Within PBEsol, CaCu5-type YCu5 is found to have a square-wire resistivity ρ (w = 8 nm, T = 300 K) of 11.2 μΩ·cm.
Within PBEsol, hexagonal Ti6Si2C [P-62m] is found to have a square-wire resistivity ρ (w = 8 nm, T = 300 K) of 13.7 μΩ·cm.
trigonal Sc2Mg12N3 [P-3m1] was studied in PBEsol, where its square-wire resistivity ρ (w = 8 nm, T = 300 K) equals 17.0 μΩ·cm.
Within PBEsol, hexagonal HoRu3B2 [P6/mmm] is found to have a square-wire resistivity ρ (w = 8 nm, T = 300 K) of 28.0 μΩ·cm.
Within PBEsol, orthorhombic Pd6Zn7 [Immm] is found to have a square-wire resistivity ρ (w = 8 nm, T = 300 K) of 13.4 μΩ·cm.
Within PBEsol, monoclinic Y4ZrRuRhN [C2] is found to have a square-wire resistivity ρ (w = 8 nm, T = 300 K) of 151.8 μΩ·cm.
Within PBEsol, NbZn2Ga [P4/mmm] is found to have a square-wire resistivity ρ (w = 8 nm, T = 300 K) of 26.7 μΩ·cm.
hexagonal VB2 was studied in PBEsol, where its square-wire resistivity ρ (w = 8 nm, T = 300 K) equals 13.8 μΩ·cm.
Ti5Si2C3 MAX phase was studied in PBEsol, where its square-wire resistivity ρ (w = 8 nm, T = 300 K) equals 25.3 μΩ·cm.
trigonal RuRh3Be16Al4 [P3m1] was studied in PBEsol, where its square-wire resistivity ρ (w = 8 nm, T = 300 K) equals 45.7 μΩ·cm.
Within PBEsol, monoclinic Sc3Zr2N5 [C2/m] is found to have a square-wire resistivity ρ (w = 8 nm, T = 300 K) of 25.9 μΩ·cm.
Within PBEsol, trigonal CoCuAl3 [P3m1] is found to have a square-wire resistivity ρ (w = 8 nm, T = 300 K) of 22.8 μΩ·cm.
Within PBEsol, tetragonal Ba5Nb2O9 [I4/mmm] is found to have a square-wire resistivity ρ (w = 8 nm, T = 300 K) of 28.1 μΩ·cm.
Within PBEsol, rhombohedral As3Te4 [R-3m] is found to have a square-wire resistivity ρ (w = 8 nm, T = 300 K) of 37.0 μΩ·cm.
Within PBEsol, C15 KBi2 is found to have a square-wire resistivity ρ (w = 8 nm, T = 300 K) of 46.5 μΩ·cm.
Within PBEsol, ZrTiN2 [R-3m] is found to have a square-wire resistivity ρ (w = 8 nm, T = 300 K) of 23.8 μΩ·cm.
cubic Mg3GaN [Pm-3m] was studied in PBEsol, where its square-wire resistivity ρ (w = 8 nm, T = 300 K) equals 31.5 μΩ·cm.